Calculated properties

| compound | case | method | remark | result |
|---|---|---|---|---|
| layered hexagonal (held flat) AlN with Mg on 25% of the cation sites and Zr on 25% of the cation sites, with the dopants filling adjacent basal planes in turn | no external stress, supercell composition Al₂₄Mg₁₂Zr₁₂N₄₈ | PBEsol | the same calculation in HSE06 missed its lab check | theoretical bandgap (counting any defect levels) 1.75 eV |
| a C dangling bond (backed by three C, a C on a Si site of the top layer) with added O near the interface of SiO2 on the polar faces of 4H-SiC (model 4) | 1.1 Å into the 4H-SiC from interface 1, the Si face, (0001), of 4H-SiC against SiO2 | HSE06 | one site in one model; the defect moves or rebonds away from this site; its depth differs with its charge | net spin moment of the cell at charge -1 0.00 Bohr magnetons; O–C bond length, the shortest bond of the O atom, in charge state -1 1.207 Å; IAO charge of the O atom, charge state -1 -0.45 e |
| interfacial Ar in the coincidence cell of Cu(111) on Ta-terminated trigonal Ta₂N(0001) | one solute per 0.72 nm² of interface, lattice-matched at 13:9 surface cells with a 13.9° twist, mismatch strain of -1.2% and -1.2% taken up by Ta₂N | RPBE | not checked against measurements; an idealized interface, with no sites tried inside the Ta2N | ΔE_seg for the most stable segregation site, bulk Cu substitutional reference (negative = attractive) -0.53 eV |
| unpassivated (110) face of rutile-structured SnO₂ | ordered monolayer of the phosphonic acid C7H9O3P (R-PO(OH)2 → RPO3H* + H*, R = benzyl, H* on a surface anion) | optB88-vdW on rev-vdW-DF2 geometries | this kind of calculation missed its lab check; sensitive to the slab's thickness; at one density or more, not every molecule is bonded to the surface; at one density or more, a proton has passed between the heads, so the equation gives their average form; at one density or more, protons moved, so the layer isn't quite the equation's product | packing density with the lowest energy per molecule among 2.33, 3.11 and 4.66 2.33 molecules/nm² |
| gaseous PtF2 | name: platinum difluoride | binary-encounter-Bethe (BEB) theory on G0W0 levels//ωB97X-D3(BJ) | not checked against measurements | electron-impact total ionization cross section (TICS) at 12 eV 0.0454 Å²; electron-impact total ionization cross section (TICS) at 15 eV 0.626 Å²; electron-impact total ionization cross section (TICS) at 20 eV 2.14 Å²; electron-impact total ionization cross section (TICS) at 30 eV 4.59 Å²; electron-impact total ionization cross section (TICS) at 50 eV 6.88 Å²; electron-impact total ionization cross section (TICS) at 70 eV 7.68 Å² |
| W substituting for Ni at the (011) twin boundary in MnP-type NiSi | one solute atom per 0.66 nm² | r²SCAN | not checked against measurements | solute segregation energy to the energetically preferred site from a substitutional site in bulk NiSi (negative if bound) -0.16 eV |
| wurtzite ZnO(10-10) hydroxylated to 3.0 terminal and 3.0 bridging OH plus 3.0 adsorbed H₂O per nm² | O atom (in C9H21O3Ti; bonded to C and Ti; accepting an H bond from O; one of 3 alike) of the adsorbed product of the step O-H* + Ti(OiPr)4 → O-Ti(OiPr)3* + iPrOH, surface coverage 0.75 nm⁻² | HSE06 ΔSCF on r2SCAN+rVV10 geometries | its lab check passed, but had no case like this; the product may have lower forms | O 1s BE (vs. E_vac of the adsorbate-free surface, one-point calibration to experiment) 535.88 eV; O 1s binding energy shift relative to the substrate peak 0.93 eV |
| a-Ga-Zn-O (cation ratio Ga:Zn = 1:5) | Ga atom (bonded to 4 O; 3.49 Å from the defect) at interstitial H (charge -1; as H on metal; nearest metals Zn at 1.6 Å, Zn at 1.7 Å, Zn at 3.1 Å, Zn at 3.5 Å and Ga at 3.5 Å) | HSE06 on r2SCAN geometries | such values missed their lab check; a learned potential made the glass; usually not the lowest form at this charge; includes a lasting rearrangement of the glass | C_Q (e²qQ/h) of ⁷¹Ga -17.7 MHz |